DFT results

- infinite-layer CaCuO2, Ru incorporated on the Cu sublattice, 1 of 8 replaced: MACE-MPA-0 (machine-learned potential) ΔE_sub 0.98 eV
- ScNiGa4 (P21/m), In substituting for Ga (2-fold site), 1 in 16: GAM (remark: doubtful: it includes the strain energy of another functional's geometry) ΔE_sub 0.84 eV
- Y4SiGeS2 (I-4m2), As substituting for Ge, 1 in 4: r2SCAN+SOC ΔE_sub -1.80 eV
- UNi4Zn (F-43m), Li incorporated on the Zn sublattice, 1 of 4 replaced: MS-PBEl (remark: doubtful: it includes the strain energy of another functional's geometry) ΔE_sub 0.45 eV
- chalcopyrite copper aluminum ditelluride, Sn incorporated on the Te sublattice, 1 of 16 replaced: r²SCAN ΔE_sub 2.26 eV
- NiAs-type scandium monotelluride (P63/mmc), Ag incorporated on the Sc sublattice, 1 of 18 replaced: MACE-MPA-0 (machine-learned potential) ΔE_sub 1.66 eV
- MgCuMn3O8 (C2/m), Bi substituting for Mn (site 1 of 2), 1 in 6: OFR2 (remark: doubtful: it includes the strain energy of another functional's geometry) ΔE_sub 1.10 eV
- Ti5Ir3 (P4/mmm), Mo substituting for Ti (site 3 of 3), 1 in 20: MACE-MPA-0 (machine-learned potential) ΔE_sub 1.21 eV
- cubic yttrium oxide, Ba incorporated on the Y sublattice (site 1 of 2), 1 of 16 replaced: vdW-DF-cx (remark: doubtful: it includes the strain energy of another functional's geometry) ΔE_sub 5.08 eV
- Cd2Zn5Te7 (P1), Cu incorporated on the Zn sublattice (site 2 of 5), 1 of 10 replaced: PET-OMat-S (machine-learned potential) ΔE_sub 0.89 eV
- TiCu2Al (Fm-3m), Ru substituting for Ti, 1 in 8: HSE06 ΔE_sub 1.74 eV
- tantalum arsenide (TaAs) (I41md), Pb incorporated on the Ta sublattice, 1 of 18 replaced: rev-vdW-DF2 (remark: doubtful: it includes the strain energy of another functional's geometry) ΔE_sub 4.46 eV
- Sr2Au (I4/mcm), Li incorporated on the Au sublattice, 1 of 8 replaced: r²SCAN ΔE_sub 1.74 eV
- ScAl2Si (P4/mmm), Ge incorporated on the Al sublattice, 1 of 16 replaced: LDA (remark: doubtful: it includes the strain energy of another functional's geometry) ΔE_sub 0.13 eV
- TaRuPt2 (P4/mmm), Mo substituting for Ta, 1 in 8: PBEsol ΔE_sub 1.89 eV
- CaCu3 (R-3m), Cd substituting for Ca, 1 in 8: PBEsol ΔE_sub 1.20 eV
- Ca2FeN2 (C2/m), S substituting for N (next to 2 Fe), 1 in 12: optB88-vdW (remark: not the ground state; doubtful: it includes the strain energy of another functional's geometry) ΔE_sub 0.17 eV
- RhPtGa4 (P4/mmm), Pb incorporated on the Ga sublattice, 1 of 16 replaced: PET-OMAD-S (machine-learned potential) ΔE_sub 1.08 eV
- epsilon-iron monosilicide, Ti incorporated on the Fe sublattice, 1 of 16 replaced: SevenNet-0 (machine-learned potential) ΔE_sub -0.22 eV
- TaWMo2N4 (P-3m1), Mn incorporated on the Mo sublattice, 1 of 8 replaced: r²SCAN ΔE_sub 0.04 eV
- tetragonal red lead, Na incorporated on the Pb sublattice (6-fold site), 1 of 12 replaced: HSE06 (remark: doubtful: it includes the strain energy of another functional's geometry) ΔE_sub 3.39 eV
- SnPtSe4 (C2/m), As incorporated on the Se sublattice (next to 2 Pt and 1 Sn), 1 of 24 replaced: r2SCAN+D3(BJ) ΔE_sub 1.02 eV
- TaNb3W3Mo (R3m), vanadium incorporated on the Ta sublattice, 1 of 4 replaced: r²SCAN ΔE_sub 0.16 eV
- orthorhombic LaTiO3 (Pnma), Sc substituting for La, 1 in 8: PET-OMAD-S (machine-learned potential) ΔE_sub -0.79 eV